First-principles data

With r2SCAN, we obtain for substitutional Ru on the Co site at the coincidence-site interface of Si-terminated CoSi2(111) and Ta-terminated WC-structured TaN(0001) (one solute atom per 0.86 nm², matched at 7:12 surface cells, rotated by 10.9°, TaN strained by -2.2% and -2.2%) (remark: not checked against measurements; an idealized interface, with no sites tried inside the TaN; the conductor would break within itself first) an E_seg at the TaN fracture surface vs. a bulk CoSi2 substitutional site (negative = bound) of 0.49 eV.